formula	space group	case	functional	remark	result	expt.
YReOs<sub>2</sub>Si<sub>2</sub>	Cmmm, no. 65	-	PET-OMat-S (machine-learned potential)	-	shear modulus (VRH average) 67.44 GPa; polycrystalline Young's modulus (Hill) 183.1 GPa; polycrystalline Poisson's ratio ν (Hill average) 0.357; longitudinal wave velocity of the polycrystalline aggregate 5.052 km/s; transverse sound velocity v<sub>t</sub> of the polycrystalline aggregate 2.380 km/s; elastic Debye temperature θ<sub>D</sub> 313.0 K	-
Hf<sub>4</sub>CN<sub>2</sub>	I4/mmm, no. 139	-	DFT-PBEsol	-	enthalpy of formation -1.40 eV per atom	-
TaNb<sub>3</sub>Bi<sub>4</sub>	Pmm2, no. 25	at 1.5 gigapascals	MS2	-	theoretical VBM–CBM gap 0.00 eV	-
Na3BrI2	P-3m1	+1% biaxial strain in the (0001) plane	PET-OMAD-S (machine-learned potential)	-	cell volume per atom 30.9 Å³ per atom	-
YSc4InN6	Cm	-4.5% uniaxial strain along [010]	DFT-PBEsol	doubtful	conduction-band effective mass 0.34 m₀	-
SrRuO<sub>3</sub>	I4/mcm, no. 140	uniaxial strain ε = +1.2% along [100]	AM05	-	total magnetic moment per atom 0.31 μB/atom	unstrained SrRuO3 (GdFeO3-type orthorhombic perovskite, Pnma): saturation moment per atom 0.32 μB (approximate)
HfZrO<sub>4</sub>	I-4m2, no. 119	-	DFT-PBE	-	theoretical minimum vertical band gap 4.290 eV	-
MgCuPCl	P4/mmm, no. 123	-	PET-OMat-S (machine-learned potential)	-	elastic stiffness coefficient c<sub>11</sub> 55.56 GPa; elastic stiffness coefficient c<sub>12</sub> 80.07 GPa; elastic stiffness coefficient c<sub>13</sub> 43.17 GPa; elastic stiffness coefficient c<sub>33</sub> 185.8 GPa; elastic stiffness coefficient c<sub>44</sub> 40.12 GPa	-
LaAlO<sub>3</sub>	P6<sub>3</sub>/mmc, no. 194	-	WC	doubtful: it includes the strain energy of another functional's geometry	total energy with respect to the I4/mcm structure 273.6 meV per atom	-
1T-HfS<sub>2</sub>	P-3m1, no. 164	-2% isotropic strain within the (0001) plane	HSE06@PBE	-	theoretical minimum vertical band gap 2.669 eV	-
TiCrN<sub>2</sub>	R-3m, no. 166	at 3 gigapascals	DFT-PBEsol	-	total magnetic moment per atom 0.51 μB/atom	-
GaAlNP	Pmm2, no. 25	-	DFT-PBEsol	-	lowest optical-branch frequency at the BZ center (negative for an imaginary mode) 150.8 cm⁻¹	-